clean Mo(110) surface, Mo(CO)6 adsorbed on a full inhibitor layer of (dimethylamino)dimethyl(octyl)silane (bound by SiMe2(nOct)(NMe2) → SiC12H28N* + ½ H2; 2.6 per nm²), slab cell with a surface area of 1.54 nm² by r2SCAN+rVV10 (remark: not checked against measurements) → molecular adsorption energy (negative if bound) -0.55 eV
clean Cu(111) surface, bis(ethylbenzene)molybdenum adsorbed, slab cell with a surface area of 1.48 nm² by RPBE//r2SCAN+rVV10 (remark: not checked against measurements; a structure isn't fully relaxed; crowded by its periodic images; the adsorbed molecule is an ion) → molecular adsorption energy (negative if bound) 0.06 eV
non-crystalline HfO2 with 6.7 surface OH groups per square nanometer, H2O adsorbed on a full inhibitor layer of butyl(dimethylamino)dimethylsilane (bound by SiMe2(nBu)(NMe2) + H* → SiC6H15* + C2H7N; 2.5 per nm²), slab cell with a surface area of 1.19 nm² by HSE06-D3(BJ)//r2SCAN+rVV10 (remark: r2SCAN+rVV10 missed its lab check on layers' densities and losses; one patch of a glass that a learned potential made) → molecular adsorption energy (negative if bound) -0.89 eV
pristine TiN(100), trimethylindium adsorbed on a full inhibitor layer of butanethiol (bound by BuSH → C4H9S* + ½ H2; 5.6 per nm²), less one molecule per cell,, slab cell with a surface area of 1.78 nm² by rev-vdW-DF2//r2SCAN+rVV10 (remark: not checked against measurements; its electronic state is in doubt; the reference layer relaxed to a lower form) → molecular adsorption energy (negative if bound) -0.39 eV